Calculated properties

NbCoGe (space group Pnma), (010) surface, 7.4 Å film
functional: DFT (r2SCAN)
computed band gap: 0.00 eV

Zn₇Ag₅La (space group C2, no. 5), (100) facet, slab thickness = 13.7 Å
functional: hybrid DFT (HSE06)
computed band gap: 0.00 eV

LiNaO₂ (space group P6₃/mmc, no. 194), (112̄0) facet, slab thickness = 4.9 Å
functional: HISS
computed band gap: 4.33 eV

ReZnPbSrO₆ (space group I4̄, no. 82)
functional: MS-PBEl
computed band gap: 0.00 eV

In₂Ca₃As₄ (space group C2/m, no. 12)
functional: hybrid DFT (HSE06)
computed band gap: 1.09 eV

Pd₂Co (space group I4/mmm, no. 139)
functional: hybrid DFT (HSE06)
computed band gap: 0.00 eV

Cr₂YbSi₂ (space group I4/mmm, no. 139)
functional: OFR2
remark: 4f levels left out
computed band gap: 0.00 eV

NiBa₂O₄ (space group Fmmm, no. 69)
functional: DFT (r2SCAN)
computed band gap: 0.00 eV

TiGeO₄ (space group C2/m, no. 12), (100) facet, slab thickness = 4.7 Å
functional: HSE12s
computed band gap: 3.90 eV

SnZrTeS₃, atomically thin sheet
functional: hybrid DFT (HSE06)
computed band gap: 0.00 eV

Al₄Ni₂PtCo (space group P4mm, no. 99), (110) facet, slab thickness = 8.1 Å
functional: hybrid DFT (HSE06)
computed band gap: 0.00 eV

CrMgRb₂H₆ (space group P3̄m1, no. 164)
functional: DFT (PBEsol)
remark: doubtful: the gap is so narrow that the bands may be crossed or inverted
computed band gap: 0.14 eV

NiCo₃Ti₂Si₄ (space group C222, no. 21)
functional: hybrid DFT (HSE06)
computed band gap: 0.00 eV

ZnNiCoTi (space group F4̄3m, no. 216), (110) facet, slab thickness = 4.1 Å
functional: hybrid DFT (HSE06)
computed band gap: 0.00 eV

WZn₂O₄ (space group C2/c, no. 15)
functional: DFT (PBEsol)
computed band gap: 1.17 eV

Ba2MgAu6Si (space group R-3m)
functional: HISS
computed band gap: 0.00 eV